First-principles data

formula  space group  case  functional  remark  result
quartz (SiO<sub>2</sub>)  P3<sub>2</sub>21  gallium-nitrogen pair (Ga<sub>Si</sub>–N<sub>O</sub>), charge +1, spin 1/2, about C1 symmetry, nucleus: O with 1 Si at 1.60 Å and 1 Ga at 1.77 Å, 2.67 Å from the atom with the most spin  r2SCAN on HSE06 geometries  -  quadrupole coupling eQVzz/h of ¹⁷O -4.52 MHz; net spin on the atom (in its Voronoi cell) 0.011 electrons
low-density non-crystalline InGaZnO<sub>4</sub> (mass density 5.24 g/cm³)  -  96 O atoms, quenched structure 1, no defects  r²SCAN  such values missed their lab check; a learned potential made the glass  mean size of the quadrupole coupling C_Q of ¹⁷O (over all) 4.16 MHz; mean size of the quadrupole coupling C_Q of ¹⁷O (over the 67 bonded to 3 metals) 4.80 MHz; mean size of the quadrupole coupling C_Q of ¹⁷O (over the 29 bonded to 4 metals) 2.67 MHz
a-HfO<sub>2</sub> functionalized with OH at 6.7 groups/nm²  -  surface Hf atom (bonded to 6 O, and to O of the adsorbate; 3.0 Å below the adsorbate-free surface's top heavy atom) beside intact adsorbed H2O, θ = 0.84 nm⁻²  HSE06 ΔSCF on r2SCAN+rVV10 geometries  its lab check passed, but had no case like this; one small patch, and a learned potential made the glass; less sure for a transition metal in a compound  core-level Hf 4f7/2 binding-energy shift (relative to the substrate's own line) 0.40 eV
free pair of neutral silicon and tantalum atoms  -  lowest state identified, spin-unrestricted SCF  scalar-relativistic r2SCAN  -  net number of unpaired spins (1.2 Å apart) 3; net number of unpaired spins (1.3 Å apart) 3; net number of unpaired spins (1.4 Å apart) 3; net number of unpaired spins (1.5 Å apart) 3; net number of unpaired spins (1.6 Å apart) 3; net number of unpaired spins (1.8 Å apart) 3
gaseous BCl2(NEt2)  -  -  PBE0-D3(BJ)  -  dipole moment 3.25 D; HOMO energy -7.43 eV; theoretical HOMO-LUMO gap 7.15 eV; zero-point energy 387.6 kJ/mol; standard entropy at 298 K 408 J/(mol K); harmonic wavenumber of the strongest infrared band 1535 cm-1
Mo monomer on a monolayer of Al strained pseudomorphically to Ru(0001)  -  -  r2SCAN+rVV10  functionals disagree on its spin; the added element's arrangement is assumed  distance to the nearest Al atom (at its lowest site) 2.55 Å; height above the clean surface's outermost atom (at its lowest site) 1.94 Å; magnitude of its Hirshfeld spin moment (at its lowest site) 2.95 μB
surface-hydroxylated α-Al<sub>2</sub>O<sub>3</sub>(0001) with both non-bridging (5.1 nm⁻²) and bridging (5.1 nm⁻²) OH  -  band of the bend of OH bonded to three Al (the lower in wavenumber of 2 such; 7 modes per cell), cell area 1.4 nm²  r2SCAN+rVV10  such values missed their lab check in r2SCAN+rVV10  harmonic wavenumber of the band's lowest mode 695 cm-1; harmonic wavenumber of the band's highest mode 744 cm-1
5-layer stack of WSe2 in AbA BaB CbC BaB AbA stacking  -  stacking notation starts at the bottom, capitals mark anions  rev-vdW-DF2  not checked against measurements  mean electrostatic potential at layer 2's atoms minus layer 1's (from the bottom) 10.8 mV; mean electrostatic potential at layer 3's atoms minus layer 2's (from the bottom) 51.3 mV; mean electrostatic potential at layer 4's atoms minus layer 3's (from the bottom) -51.3 mV; mean electrostatic potential at layer 5's atoms minus layer 4's (from the bottom) -10.8 mV
amorphous mixed oxide of indium, gallium and zinc in the atomic proportions 3:1:2  -  O atom (bonded to 3 In and 1 Zn; 3.43 Å from the defect) at an O vacancy (charge 0; the missing O was bonded to 3 In and 1 Zn; nearest metals Zn at 1.5 Å, In at 2.0 Å, In at 2.4 Å, In at 2.7 Å and In at 3.4 Å)  r²SCAN  not checked against measurements; a learned potential made the glass; includes a lasting rearrangement of the glass; with the core hole its sign may differ  initial-state O 1s binding-energy shift (relative to its element's mean in the defect-free film) 0.21 eV; initial-state O 1s binding-energy shift (relative to the same atom without the defect) 0.18 eV
β-Si<sub>3</sub>N<sub>4</sub>  -  boron-oxygen pair (B<sub>Si</sub>–O<sub>N</sub>), charge 0, on the N site with 3 Si at 1.73 Å, atom: B with 3 N at 1.47 to 1.51 Å, part of the defect  PBEsol ΔSCF on r2SCAN geometries  such values missed their lab check, which had only other elements  core-level B 1s binding-energy shift (relative to B on Si's site at charge -1) 0.49 eV
bond scission of adsorbed CH<sub>3</sub>CHNHCH<sub>3</sub> that gives CH<sub>3</sub>CNHCH<sub>3</sub>* and H* on iridium (111)  -  -  optB88-vdW//rev-vdW-DF2  the same calculation in rev-vdW-DF2 missed its lab check  activation barrier from the adsorbed reactant 0.57 eV
(Ca, Si)-codoped w-GaN with Ca on 8.33% and Si on 8.33% of cation sites  -  fully relaxed, single Ga<sub>40</sub>Ca<sub>4</sub>Si<sub>4</sub>N<sub>48</sub> SQS, single domain  HSE06  not checked against measurements  elastic constant C11 324 GPa; elastic constant C12 125 GPa; elastic constant C13 103 GPa; elastic constant C33 343 GPa; elastic constant C44 87 GPa
antiferrodistortive TiSrO<sub>3</sub>  -  magnesium substituting for titanium, charge -2, atom: Ti with 6 O at 1.84 to 2.04 Å, 3.9 Å from the defect  r²SCAN  -  Bader charge of Ti (ground state) 2.27 e; change in the Bader charge of Ti (from the perfect crystal) -0.02 e
non-crystalline Si<sub>2</sub>N<sub>2</sub>O  -  one N2 molecule, most stable location in one simulation box, center-to-nearest-atom distance in undisturbed glass: 3.21 Å, shortest contact: N···O 3.08 Å  rev-vdW-DF2 on r2SCAN+rVV10 geometries  not checked against measurements; a learned potential made the glass; for the intact gas, which may also react with the glass  solution energy (from the free gas, negative if bound) -0.29 eV
amorphous In-Ga-Zn oxide (In:Ga:Zn = 1:3:6)  -  defect-free  HSE06 ΔSCF on r2SCAN geometries  such values missed their lab check; a learned potential made the glass  change in the mean binding-energy difference O 1s less Ga 2p (relative to crystalline β-Ga2O3, mean over 4 quenched samples) -0.22 eV; change in the mean binding-energy difference O 1s less Ga 2p (relative to crystalline β-Ga2O3, lowest of 4 quenched samples) -0.27 eV; change in the mean binding-energy difference O 1s less Ga 2p (relative to crystalline β-Ga2O3, highest of 4 quenched samples) -0.17 eV; scatter (1σ) of the change in the mean binding-energy difference O 1s less Ga 2p (over 4 quenched samples) 0.05 eV; change in the mean binding-energy difference O 1s less In 3d (relative to crystalline In2O3, mean over 4 quenched samples) 0.18 eV; change in the mean binding-energy difference O 1s less In 3d (relative to crystalline In2O3, lowest of 4 quenched samples) 0.01 eV
the gas-phase dissociative electron attachment e⁻ + AsHF → AsH⁻ + F  -  -  CCSD(T)//ωB97X-D3(BJ)  not checked against measurements  thermochemical threshold energy at 0 K 3.16 eV